First-principles data

compound & space group & functional & remark & result \\
\hline
tetragonal As$_{2}$CdLa$_{2}$O$_{2}$Zn & P$\bar{4}$m2 & PBEsol & - & elastic stiffness coefficient c$_{13}$ 44.89 GPa; elastic stiffness coefficient c$_{33}$ 90.14 GPa; elastic stiffness coefficient c$_{44}$ 27.53 GPa; Voigt-Reuss-Hill Poisson ratio ν$_{VRH}$ 0.281; isotropic aggregate V$_{P}$ 4.222 km/s; polycrystalline shear wave velocity 2.330 km/s \\
1T-tantalum diselenide & P$\bar{3}$m1 & r2SCAN+rVV10 & - & elastic stiffness coefficient c$_{13}$ 12.69 GPa; elastic stiffness coefficient c$_{33}$ 44.97 GPa; elastic stiffness coefficient c$_{44}$ 14.08 GPa; Voigt-Reuss-Hill Poisson ratio ν$_{VRH}$ 0.218 \\
tetragonal HgK$_{2}$Se$_{4}$Ti & I$\bar{4}$2m & PBEsol & - & elastic stiffness coefficient c$_{13}$ 13.04 GPa; elastic stiffness coefficient c$_{33}$ 66.25 GPa; elastic stiffness coefficient c$_{44}$ 12.17 GPa; Voigt-Reuss-Hill Poisson ratio ν$_{VRH}$ 0.274; isotropic aggregate V$_{P}$ 2.950 km/s; polycrystalline shear wave velocity 1.645 km/s \\
tetragonal CoCuPt$_{4}$Ru$_{2}$ & P4/mmm & rVV10 & - & elastic stiffness coefficient c$_{13}$ 167.8 GPa; elastic stiffness coefficient c$_{33}$ 313.5 GPa; elastic stiffness coefficient c$_{44}$ 110.5 GPa; largest local magnetic moment (spin contribution) 1.959 μB; magnetocrystalline anisotropy K per atom (K > 0 for an easy axis) -0.267 meV/atom; K$_{MCA}$ (> 0 for an easy axis) -2.907 MJ/m³ \\
L1₁-ordered CuPt & - & r2SCAN & - & elastic stiffness coefficient c$_{13}$ 141.5 GPa; elastic stiffness coefficient c$_{33}$ 341.8 GPa; elastic stiffness coefficient c$_{44}$ 59.12 GPa; Voigt-Reuss-Hill Poisson ratio ν$_{VRH}$ 0.330; isotropic aggregate V$_{P}$ 4.592 km/s; polycrystalline shear wave velocity 2.314 km/s \\
rhombohedral Al$_{3}$GaP$_{3}$Sb & R3m & LDA & - & elastic stiffness coefficient c$_{13}$ 40.69 GPa; elastic stiffness coefficient c$_{33}$ 154.3 GPa; elastic stiffness coefficient c$_{44}$ 39.96 GPa; Voigt-Reuss-Hill Poisson ratio ν$_{VRH}$ 0.260; theoretical Vickers hardness (H$_{v}$, empirical model) 6.766 GPa; isotropic aggregate V$_{P}$ 6.299 km/s \\
tetragonal FrHgLiS$_{2}$ & I$\bar{4}$m2 & PBEsol & - & elastic stiffness coefficient c$_{13}$ 17.53 GPa; elastic stiffness coefficient c$_{33}$ 41.77 GPa; elastic stiffness coefficient c$_{44}$ 14.99 GPa; optical transition energy (median) 5.420 eV; Voigt-Reuss-Hill Poisson ratio ν$_{VRH}$ 0.253; isotropic aggregate V$_{P}$ 2.821 km/s \\
tetragonal GeN$_{4}$Y$_{2}$Zn & I$\bar{4}$2m & LDA & - & elastic stiffness coefficient c$_{13}$ 120.6 GPa; elastic stiffness coefficient c$_{33}$ 165.2 GPa; elastic stiffness coefficient c$_{44}$ 21.54 GPa; Voigt-Reuss-Hill Poisson ratio ν$_{VRH}$ 0.405; isotropic aggregate V$_{P}$ 5.649 km/s; polycrystalline shear wave velocity 2.257 km/s \\
tetragonal Ni$_{5}$Pd & P4/mmm & r2SCAN & - & elastic stiffness coefficient c$_{13}$ 171.4 GPa; elastic stiffness coefficient c$_{33}$ 274.2 GPa; elastic stiffness coefficient c$_{44}$ 127.8 GPa; largest local magnetic moment (spin contribution) 0.816 μB; Voigt-Reuss-Hill Poisson ratio ν$_{VRH}$ 0.306; isotropic aggregate V$_{P}$ 5.849 km/s \\
Mn5SeTe4 & I-4m2 & PBEsol & not the ground state & elastic stiffness coefficient c$_{13}$ 30.51 GPa; elastic stiffness coefficient c$_{33}$ 42.76 GPa; elastic stiffness coefficient c$_{44}$ 13.76 GPa; largest local magnetic moment (spin contribution) 4.368 μB; Voigt-Reuss-Hill Poisson ratio ν$_{VRH}$ 0.367; isotropic aggregate V$_{P}$ 3.116 km/s \\
D022 InPd$_{3}$ & - & r2SCAN & - & elastic stiffness coefficient c$_{13}$ 149.8 GPa; elastic stiffness coefficient c$_{33}$ 189.7 GPa; elastic stiffness coefficient c$_{44}$ 79.22 GPa; Voigt-Reuss-Hill Poisson ratio ν$_{VRH}$ 0.365; isotropic aggregate V$_{P}$ 4.464 km/s; polycrystalline shear wave velocity 2.061 km/s \\
tetragonal AgO$_{2}$Sr & P4/mmm & PBEsol & - & elastic stiffness coefficient c$_{13}$ 29.75 GPa; elastic stiffness coefficient c$_{33}$ 138.8 GPa; elastic stiffness coefficient c$_{44}$ 28.25 GPa; Voigt-Reuss-Hill Poisson ratio ν$_{VRH}$ 0.285; isotropic aggregate V$_{P}$ 5.227 km/s; polycrystalline shear wave velocity 2.864 km/s \\